Calculated properties

adsorbed CH3CH2OH on a molybdenum (110) surface already covered with 1.7 ethylbenzene molecules per square nanometer, 1.75 nm² cell, PhEt: ethylbenzene by rev-vdW-DF2 (remark: the search may have missed a lower arrangement of the layer) -> closest O(ads)–Mo(surf) contact 2.35 Å, longest intra-adsorbate C-H bond length 1.11 Å, internal C-C bond length of the adsorbate 1.51 Å, d(C–O) in the adsorbate 1.45 Å, d(O–H) in the adsorbate 0.99 Å
fluorinated (001)-oriented m-HfO2 slab with 7.6 bridge-bonded F atoms per nm², F atom (bonded to 2 Hf of the surface) of reacted NF3 (split into NO (with O from the slab, with no bond to the surface) and 3 × F (on Hf)), adsorption density 0.95 nm⁻² by r²SCAN ΔSCF on r²SCAN+rVV10 geometries (remark: its lab check passed, but had no case like this; one of several forms of this termination; the surface is metastable, as it has a lower form; other products may be lower) -> F 1s BE (vs. E_vac of the adsorbate-free surface, one-point calibration to experiment) 692.01 eV
a 6-atom Mg cluster on bare TaC(100), lowest heaped or upright form by r²SCAN+rVV10 -> smallest Mg-Mg separation within the cluster 3.01 Å, distance to the nearest surface C atom 2.18 Å, net spin magnetisation of the cluster by Hirshfeld partitioning 0.0 Bohr magnetons, cluster/support interaction energy with the isolated cluster kept at its adsorbed geometry (positive for attraction) 8.38 eV
Si2H6* → SiH3SiH2* + H* on Cl-precovered, Si-terminated Mo3Si(110) (8.9 Cl/nm²), simulation cell of 1.35 nm² in the surface plane by harmonic transition-state theory on rev-vdW-DF2 (remark: this method missed its lab check on clean surfaces' barriers; the layer rearranges into a higher form than its reference, and a lower one may exist; no saddle, and the path may rise further) -> log10 k_b (s⁻¹ per site, unit coverages) at 300 °C 8.3, log10 of the reactive sticking coefficient at 300 °C, neglecting site blocking by the layer -11.4
Ti-doped Pbcn Hf0.5Zr0.5O2 (12.5 cat.% Ti), in-plane cell vectors of the polar phase's (111) plane scaled by +2% biaxial strain, own orientation of lowest energy, one special quasi-random Hf14Zr14Ti4O64 cell by PBEsol (remark: not checked against measurements) -> smallest pseudocubic lattice constant 4.975 Å, median of the three pseudocubic lattice parameters 5.145 Å, max(a_pc, b_pc, c_pc) 5.498 Å
indium dangling bond with two P neighbours and one O neighbour plus an added Cl atom, near a HfO2/InP(001) (In-terminated) interface, bottom cation-terminated (001) InP/HfO2 interface #2, site 1.0 Å into InP by HISS (remark: one site in one model; a lower structure may be missing; the passivant also bonds to other atoms; the same calculation in HSE06 missed its lab check) -> E(+2/0) − E_V, with E_V of InP 0.64 eV
Co interstitial in a-La2O3, total cell charge 0, mean over cells of the lowest-energy site by HSE06 on r²SCAN geometries (remark: not checked against measurements; a learned potential made the glass; charge or spin leaves the guest in some cells; the glass settled further in some cells; this method may prefer other sites) -> solution energy (atomic Co reference) -2.36 eV
an Al vacancy near the interface of SiO2 on the polar faces of Al0.25Ga0.75N, 0.6 Å into the Al0.25Ga0.75N from interface 1, the metal face, (0001), of Al0.25Ga0.75N against SiO2, at a site bonded to 3 N + 1 O, Fermi level at the VBM of Al0.25Ga0.75N, against fcc Al by HSE06 (remark: one site in one model; the defect moves or rebonds away from this site; includes a wider rearrangement of the stack; not converged with the cell's size; a hybrid's energy for a metal is a doubtful reference; not checked against measurements) -> formation energy of the defect with charge q = +3 2.92 eV
splitting of surface-bound N2O into surface-bound NO and N on the iridium (111) surface already carrying 1.9 cyclopentadienyl ligands per square nanometer, simulation cell of 1.61 nm² in the surface plane by harmonic transition-state theory on r²SCAN+rVV10//rev-vdW-DF2 (remark: the same calculation in rev-vdW-DF2 missed its lab check on clean surfaces' barriers; the layer rearranges into a lower form than its reference; the layer has a lower arrangement that the search missed; the barrier may be too high, as the path starts above the reactants' lowest state; counts from the reactant's rearranged layer; the top may be too high, as its layer is in a higher form than the reactant's) -> log10(k_f/s⁻¹) at 200 °C 4.7, log10(k_f/s⁻¹) at 300 °C 6.2, log10(k_f/s⁻¹) at 400 °C 7.3
wurtzite GaN [P6_3mc], Sc_Ga–V_N complex, most stable configuration of each charge state by HSE06 (remark: the spin is unsure; not checked against measurements) -> min eig(P_ij), elastic dipole tensor, q = -1, E_F − E_VBM = 0 (positive for expansion) 0.0 eV, middle eigenvalue of the elastic dipole tensor, charge state -1, E_F at the valence band maximum (positive for lattice expansion) 5.3 eV, largest principal value of the elastic dipole tensor in charge state -1 with the Fermi level at the VBM (positive for lattice expansion) 7.7 eV
amorphous InGaZnO_x (In/Ga/Zn molar ratio 1/3/6), O atom (bonded to 4 Zn; 3.81 Å from the defect) at an O vacancy (charge 0; the missing O was bonded to 1 Ga and 3 Zn; nearest metals Zn at 1.5 Å, Ga at 2.2 Å, Zn at 2.4 Å, Zn at 2.6 Å and Ga at 3.1 Å) by HSE06 on r²SCAN geometries (remark: such values missed their lab check; a learned potential made the glass; it may ionize in a larger cell) -> C_Q(¹⁷O) 2.05 MHz
an O vacancy near the interface of Hf0.5Zr0.5O2/SiO2 on Si(001), 1.7 Å into the amorphous Hf0.5Zr0.5O2 from interface 2, the first interface of SiO2 with Hf0.5Zr0.5O2, at a site bonded to 3 Hf, Fermi level at the VBM of Si, against O2 molecules by r2SCAN (remark: one site in one model; not converged with the cell's size; a lower structure may be missing; not checked against measurements) -> formation energy of the defect with charge q = +2 5.25 eV
third transition state in the aqueous cleavage of the B-O bond of BF2-OSi(OH)3 (a cluster model of borosilicate glass) by H3PO4 with H3O⁺, 3 further explicit waters, etchant at 1 mol/L, its parts already together, associative path; at this point: B-O breaks by ωB97M-V/SMD//B3LYP-D4 -> Wiberg index of the scissile B–O bond to the leaving group 0.16, IAO atomic charge at the B centre 1.11 e, partial charge on the leaving oxygen from intrinsic atomic orbital analysis -0.83 e
gas-phase dissociative ionization e⁻ + Ti(NMe2)2(OH) → Ti(NMe2)(OH) + NMe2⁺ (rearranged) + 2 e⁻ by PBE0-D3(BJ)//ωB97X-D3(BJ) (remark: not checked against measurements) -> thermodynamic threshold (T = 0 K) 9.33 eV
hafnon (HfSiO4), B_Si–V_O complex, charge 0, Cs symmetry, local vibrational mode: the 2nd highest of 2 by r2SCAN (remark: its lab check passed, but had no case like this; may lie within the host's longitudinal optical band) -> Δω_harm (¹¹B→¹⁰B at defect B) 30.3 cm⁻¹
α-quartz SiO2 [P3221], Hg on Si's site, charge -1, spin 1/2, about C2 symmetry, nucleus: Si with 4 O at 1.59 to 1.63 Å, 3.21 Å from the atom with the most spin, mean of 2 alike by DD-PBE0 on HSE06 geometries (remark: the isotropic part lacks core polarization) -> isotropic hyperfine constant a(²⁹Si) 7.80 MHz, b(²⁹Si) (A∥ = a + 2b) -0.75 MHz
Si0.5Ge0.5(100)-(2×1), with one H on each dimer atom, band of the rock of CH3 bonded to C (mixed with the rock of CH2 bonded to C and N; one mode per cell) at the reacting site after the step Si-H* + Hf(NEtMe)4 → Si-Hf(NEtMe)3* + HNEtMe, 1.2 nm² cell by rev-vdW-DF2 (remark: not checked against measurements; one random arrangement of the alloy; the product may have lower forms) -> infrared intensity I_⊥ (per cell, field perpendicular to the surface plane) 0.2 km/mol
Si(100)-(2×1), with one OH and one H on each dimer, and every OH on the same side of the row, surface Si atom (bonded to O and 2 Si, and to O of the adsorbate; 1.5 Å below the adsorbate-free surface's top heavy atom) beside reacted COS (inserted into a surface Si-Si bond), coverage 0.85 per nm² by r²SCAN+rVV10 (remark: the surface is metastable, as it has a lower form; other products may be lower) -> bond distance R(Si–O) 1.64 Å, shortest Si-Si bond distance 2.33 Å, longest Si–Si bond length 2.35 Å, length of the Si-O bond to the adsorbed species 1.68 Å
CH3NH(ads) → CH3N(ads) + H(ads) on HfSi(210) (Si termination, b < c < a setting) by optB88-vdW//rev-vdW-DF2 (remark: the same calculation in rev-vdW-DF2 missed its lab check) -> activation barrier relative to the adsorbed reactant 0.82 eV
surface reaction SiH2I2* → SiH2I* + I* over CoSi(100) (Co/Si termination) at an acac coverage of 2.6 per nm², 1.56 nm² cell, acac: acetylacetonate by RPBE//rev-vdW-DF2 (remark: not checked against measurements; it may split as it lands; the layer rearranges into a higher form than its reference, and a lower one may exist) -> reaction energy for separately adsorbed reactants and products -0.51 eV
monoclinic-phase HfO2(001) capacitor with Ti3AlC(001) electrodes, Ti atom (bonded to 2 C at 2.19 to 2.21 Å, 3 Al at 2.64 to 2.93 Å and 1 Hf at 3.23 Å; bonded to the added C; in the electrode's outer plane) at C on O's site (1.5 Å outside the electrode's outer plane) in a stack by r²SCAN ΔSCF (remark: atoms' shifts narrowly missed their lab check; one small model of the interface; atoms move off their sites; the stack's own moments are left out) -> Ti 2p CLS vs. the same atom with the defect absent -0.23 eV
3C-SiC, C_Si–V_Si complex, 3C polytype, charge -1, spin 3/2, about Cs symmetry, nucleus: C with 3 Si at 1.83 Å, 3.38 Å from the atom with the most spin, mean of 2 alike by r²SCAN on HSE06 geometries -> Voronoi spin population of the atom 0.569 electrons
amorphous oxide of Ga and Zn in the atomic ratio 1:5, O atom (bonded to 4 Zn; 3.54 Å from the defect) at interstitial H (charge -1; as a hydroxyl; nearest metals Zn at 2.5 Å, Zn at 2.5 Å, Zn at 2.6 Å, Zn at 2.6 Å and Zn at 2.9 Å) by HSE06 on r²SCAN geometries (remark: such values missed their lab check; a learned potential made the glass; it may ionize in a larger cell; metals trap two of the electrons, and in HSE06 such forms are almost never as stable as charge +1; includes a lasting rearrangement of the glass) -> C_Q(¹⁷O) 3.12 MHz
reaction NiCp2* → Ni(Cp)* + (Cp)* on Ni/Si-terminated NiSi(111) precovered with 5.2 Cl per nm², simulation cell of 1.54 nm² in the surface plane by RPBE//rev-vdW-DF2 (remark: the layer rearranges into a higher form than its reference, and a lower one may exist; the search may have missed a lower arrangement of the layer; DFT didn't follow the whole path; the reactant is unbound in this method, so this means little) -> activation barrier relative to the adsorbed reactant 2.36 eV